[transition-state theory on optB88-vdW//r2SCAN+rVV10] dried amorphous SiO2, with strained, exposed Si and 1.4 free OH per nm², reaction O-H* + SnCl4 → O-SnCl3* + HCl, 1.45 nm² cell, gas at 10 Pa (remark: r2SCAN+rVV10 missed its lab check on sticking probabilities; one patch of a glass that a learned potential made; the slab has a lower form; with estimated vibrations): log10 of the forward rate constant from the adsorbed state (s⁻¹) at 250 °C = 3.7
[LAK on r2SCAN geometries] amorphous InGaZnO4 (cooled at 3 K/ps), O atom (bonded to 2 In and 2 Ga; 2.98 Å from the defect) at interstitial H (charge +1; as a hydroxyl; nearest metals Ga at 2.5 Å, Ga at 2.5 Å, In at 2.7 Å, In at 2.7 Å and In at 3.0 Å) (remark: such values missed their lab check; a learned potential made the glass; the sign means little, as η is near 1): ¹⁷O QCC (C_Q) = 2.29 MHz